Pm-3m AuZn(110) on Pa-3 MgSe2(100) / r2SCAN+rVV10 / d_min (film–substrate) 2.45 Å / interface dipole barrier 0.178 eV